Computed values

Within scalar-relativistic r2SCAN, the iodine–tantalum neutral-atom pair in isolation (lowest electronic state found, classical scattering, repulsive part of the potential, I projectile on a stationary Ta target, lab-frame energy) (remark: not checked against measurements) is found to have a nuclear stopping cross section (at 170 eV) of 483 eV Å², a nuclear stopping cross section (at 510 eV) of 923 eV Å², a nuclear stopping cross section (at 1701 eV) of 1740 eV Å² and a nuclear stopping cross section (at 5104 eV) of 2930 eV Å².